When polar orthorhombic (Pca21) Hf0.5Zr0.5O2 with C on 6.25% of the cation sites (unstressed, one Hf15Zr15C2O64 special quasi-random structure, single-domain, long axis labelled 1, positive 3 along the polarization relative to the fluorite parent phase) is calculated with PBEsol (remark: not checked against measurements), the piezoelectric modulus e33 is -0.73 C m⁻², the piezoelectric modulus e31 is -1.22 C m⁻², the piezoelectric modulus e32 is -1.13 C m⁻², the piezoelectric modulus e15 is -0.20 C m⁻² and the piezoelectric modulus e24 is 0.53 C m⁻². When the reaction Hacac → acac* + H* (by O-H scission; Hacac = acetylacetone (enol)) on clean (110) surface of tungsten (surface cell area 1.13 nm²) is calculated with r2SCAN+rVV10, the dTS(O–H) of the bond cleaved in the reaction is 1.30 Å and the lower limit on the imaginary-mode wavenumber at the TS is 1357 1/cm. When the 16-formula-unit rutile TiO2 cell containing 1 Be in place of Ti and 1 more in interstitial positions (most stable configuration found, fully relaxed, C2/m symmetry, ideal rutile axes, a ≤ b) is calculated with LDA (remark: not checked against measurements; the rutile cell is partly reconstructed; the rutile cell can't hold a distortion that may lower it), the unit-cell edge length a is 4.523 Å, the lattice parameter b is 4.625 Å, the c is 2.901 Å, the formula unit volume Vfu is 30.34 Å3 and the largest cell-angle deviation Δθ_max from 90° is 0.1 °. We ran PBEsol on r2SCAN geometries on Mo incorporated on the Cu sublattice in CuAl2 (I4/mcm, No. 140) (remark: not checked against measurements) and found that its Mo impurity formation energy, referenced to bulk Mo and bulk Cu is 1.26 eV. When an O atom (in C7H12HfNO; bonded to H and Hf; accepting an H bond from O, donating an H bond to O) of the adsorbed product of the step O-Hf(C5H5)(NMe2)2* + H2O → O-Hf(C5H5)(NMe2)(OH)* + HNMe2 (earlier: HfCp(NMe2)3 binds at O-H and loses NMe2 as HNMe2) on (101) face of alpha-cristobalite SiO2 carrying 4.9 hydroxyls per square nanometre as single silanols (at a coverage of 0.61/nm²) is calculated with r2SCAN ΔSCF on r2SCAN+rVV10 geometries (remark: its lab check passed, but had no case like this; the product may have lower forms), the O 1s core-level binding energy (CLBE, from the surface's pre-adsorption vacuum level, aligned to one measured peak) is 537.29 eV, the O 1s CLS relative to the substrate component is -0.68 eV, the O 1s initial-state shift vs. the substrate line is -0.32 eV and the final-state contribution to the O 1s core-level shift relative to the substrate peak is -0.36 eV. We ran r2SCAN+rVV10 on SiF2 adsorbed on bare Ir(111) (coverage 0.98 per nm², intact) and found that its substrate deformation energy E_def,sub is 0.15 eV, its E_def(adsorbate) is 0.00 eV, its interaction term of the adsorption energy, with adsorbate and surface in their deformed geometries is -3.82 eV, its ΔEc,nl on adsorption (nonlocal dispersion term) is -0.28 eV, its adsorption-induced change in zero-point energy is 0.07 eV and its harmonic wavenumber of the highest-frequency adsorbate mode is 892 1/cm. When interstitial B in monoclinic HfO2 (P21/c) (net spin 0 μB at charge +3 and 1 μB at charge +2, in a metastable form at charge +3) is calculated with DD-r2SCAN (remark: one charge is never the lowest (negative U)), the generalized coordinate change ΔQ, charge states +3/+2 is 3.21 amu^½ Å and the largest single-atom relaxation between charge states +3 and +2 is 0.44 Å. We ran ωB97M-V//r2SCAN+rVV10 on trimethylaluminium adsorbed on a full inhibitor layer of aniline (bound by aniline + OH* → C6H6N* + H2O; 4.5 per nm²), less one molecule per cell, on amorphous Al2O3 surface with an OH density of 7.2 nm⁻² (surface cell area 1.11 nm²) (remark: not checked against measurements; one patch of a glass that a learned potential made; the slab has a lower form) and found that its non-dissociative adsorption energy (negative if bound) is -1.10 eV. When the ligand transfer F* + AlCl(CH3)2 → CH3* + AlFCl(CH3), which hands CH3 to a top In atom (originally bonded to 3 O and 3 F) on fluorinated (111) surface of cubic bixbyite In2O3, 3.4 F atoms/nm² (1.78 nm² supercell) is calculated with ωB97M-V//r2SCAN+rVV10 (remark: not checked against measurements), the adsorption energy E_ads prior to reaction, with negative values for exothermic adsorption is -2.33 eV, the reaction energy from the separated reactants to the separated products is 0.03 eV, the ΔE from separated reactants to adsorbed products, prior to desorption is -2.99 eV and the desorption energy of the gaseous reaction product is 3.02 eV. When a Xe atom (no bond to the surface) of reacted XeF2 (split into Xe (with no bond to the surface), F (on Si) and HF (with H from the slab, with no bond to the surface)) on hydrogen-terminated silicon (111) with one hydrogen atom on each outermost silicon atom (at a coverage of 0.87/nm²) is calculated with PBEsol ΔSCF on r2SCAN+rVV10 geometries (remark: its lab check passed, but had no case like this; other products may be lower), the Xe 3d5/2 core-level binding energy (CLBE, from the surface's pre-adsorption vacuum level, aligned to one measured peak) is 675.12 eV. When an added nitrogen atom in amorphous WN (one simulated sample, most stable site, local environment of W at 2.00, 2.05, 2.06 and 2.15 Å, neglecting zero-point motion) is calculated with PBEsol on rescaled r2SCAN geometries (remark: not checked against measurements; a learned potential made the glass), the dissolution energy per atom from gaseous N2 at the most stable site is -0.62 eV. We ran a collision-limit estimate on ωB97M-V//PBE0-D3(BJ) on the gas-phase reaction ScF2 → ScF + F (remark: not checked against measurements; spin-contaminated; a ground state's spin is unsure) and found that its upper limit of log10 k∞ (k∞ in s⁻¹) at 200 °C is -52.8, its upper limit of log10 k∞ (k∞ in s⁻¹) at 300 °C is -40.9 and its upper limit of log10 k∞ (k∞ in s⁻¹) at 400 °C is -32.5. When HF2⁻ attack on a Ge(SiH3)F2-SiH3 cluster representing SiGe with Ge–Si bond rupture in aqueous medium (microsolvated by 3 extra waters, 1 mol/L etchant, associative route, not the most favorable path found) is calculated with ωB97M-V/SMD//B3LYP-D4 (remark: this method missed its lab check; ωB97M-V's barriers for Ge and SiGe are far above those from measured etch rates), the Gibbs energy of activation at 25 °C taken as the largest increase from the reactants or any preceding minimum is 144.6 kJ/mol. We ran r2SCAN ΔSCF on r2SCAN+rVV10 geometries on a surface O atom (bonded to 3 Ru, and to Ti of the adsorbate; 0.3 Å above the adsorbate-free surface's top heavy atom; one of 2 alike) beside the adsorbed product of the step Ti(NMe2)4 → Ti(NMe2)3* + NMe2* on Ru(0001) surface with a 1/4 ML p(2×2) oxygen adlayer in hcp hollow sites (at a coverage of 0.99/nm²) (remark: its lab check passed, but had no case like this; the product may have lower forms) and found that its binding energy of the O 1s photoemission line (zero at the Fermi level, calibrated using one measured line) is 530.59 eV. When WO adspecies on the Si termination of tetragonal WSi2(112) is calculated with r2SCAN+rVV10//rev-vdW-DF2 (remark: the same calculation in rev-vdW-DF2 missed its lab check), the formation energy with W(s), H2O(g) and H2(g) as reference states is -0.37 eV. We ran RPBE//rev-vdW-DF2 on the reaction Ta(NH2)F3* → Ta(NH)F3* + H* on N-terminated ε-TaN(10-11) and found that its transition-state energy relative to the adsorbed reactant is 1.39 eV. When a Ga atom (bonded to 5 O; 2.57 Å from the defect) at interstitial H (charge +1; as a hydroxyl; nearest metals In at 2.4 Å, Ga at 2.6 Å, In at 2.7 Å, In at 2.9 Å and Ga at 3.2 Å) in a-In-Ga-O (cation ratio In:Ga = 3:1) is calculated with HSE06 on r2SCAN geometries (remark: such values missed their lab check; a learned potential made the glass), the ⁷¹Ga C_Q is -17.3 MHz. We ran B3LYP-D4/C-PCM on the first transition state in the aqueous cleavage of the Si-O bond of Si(NH2)3-OSiH3 (a cluster model of silicon oxynitride) by OH⁻ (3 further explicit waters, etchant at 1 mol/L, associative path; at this point: Si-O forms and H transfer) and found that its internuclear distance of the scissile Si–O bond to the leaving group is 1.695 Å, its abs(ν_imag) is 138 1/cm, its bond-forming Si–O distance is 2.348 Å and its angle θ between the incipient bond and the bond to the leaving group (LG) is 179 °. When the gas-phase reaction InH2(NEtMe) → InH3 + MeN=CHMe is calculated with ωB97M(2)//PBE0-D3(BJ) (remark: not checked against measurements), the enthalpy of activation, ΔH‡, at T = 298 K for one step is 130.7 kJ/mol. We ran ωB97M-V/SMD//B3LYP-D4 on the intermediate in the aqueous cleavage of the Si-N bond of Si(NHSiH3)3-NH2 (a cluster model of silicon nitride) by H2F3⁻ (3 further explicit waters, etchant at 1 mol/L, associative path; at this point: adduct) and found that its Wiberg bond index of the Si–N bond to the leaving group is 0.45, its IAO-derived charge of the silicon center is 1.74 e, its IAO partial charge of the leaving nitrogen atom is -0.77 e and its bond order (Wiberg) of the new Si–F linkage is 0.43. When the reaction HfCp2Cl2 → Hf(C5H5)2Cl* + Cl* (HfCp2Cl2 = dichlorobis(cyclopentadienyl)hafnium) at a full inhibitor layer of butanethiol (bound by BuSH → C4H9S* + ½ H2; 6.1 per nm²), less one molecule per cell, on clean (111) surface of copper (surface cell area 1.48 nm², p = 10 Pa) is calculated with transition-state theory on rev-vdW-DF2//r2SCAN+rVV10 (remark: not checked against measurements; a product has no bond to the surface, and might desorb; a surface atom is drawn up, over an unknown barrier; an unconfirmed saddle; its electronic state is in doubt; the inhibitors move aside, over an unknown barrier; the product can fall back, so it assumes a further step that takes 1 s; with estimated vibrations), the log10 of the net rate per site in s⁻¹ at 150 °C, ignoring competing reactions is -27.2, the log10 of the net rate per site in s⁻¹ at 250 °C, ignoring competing reactions is -24.6 and the log10 of the net rate per site in s⁻¹ at 350 °C, ignoring competing reactions is -22.8. We ran harmonic transition-state theory on optB88-vdW//rev-vdW-DF2 on the H-transfer step from adsorbed CH3C(CH)CH2 to the Mo(321) surface, CH3C(CH)CH2* → CH3C(CH)CH* + H* (remark: the same calculation in rev-vdW-DF2 missed its lab check on barriers) and found that its log10(kf/s⁻¹) at 200 °C is 8.4, its log10(kf/s⁻¹) at 300 °C is 9.2, its log10(kf/s⁻¹) at 400 °C is 9.8 and its 300 °C reverse rate constant per site at unit coverages, log10(k/s⁻¹) is 2.5. When wurtzite GaN with 16.7% Gd on the cation sublattice ((0001) film, -2% biaxial strain, one Ga40Gd8N48 SQS, lowest-barrier unconstrained switching path found, 48 f.u.) is calculated with r2SCAN+rVV10 (remark: 4f levels left out), the V‡ per cation site is 24.54 Å3, the axial ratio c/a at the transition state is 1.691 and the theoretical energy gap (at the transition state) is 2.02 eV. When a Zn atom (bonded to 3 O and 1 H; to 3 O without the defect; 1.73 Å from the defect) at interstitial H (charge -1; as H on metal; nearest metals Ga at 1.7 Å, Zn at 1.7 Å, Zn at 3.4 Å, In at 3.6 Å and Zn at 3.6 Å) in low-density a-InGaZnO4 (ρ = 4.75 g/cm³) is calculated with r2SCAN (remark: not checked against measurements; a learned potential made the glass; usually not the lowest form at this charge; without the cell's charged background, about 0.2 eV higher per unit of positive charge; with the core hole its sign may differ), the initial-state chemical shift of the Zn 1s binding energy from its mean in the defect-free film is -0.04 eV and the initial-state Zn 1s core-level binding energy shift relative to the same atom in the defect-free structure is -0.85 eV.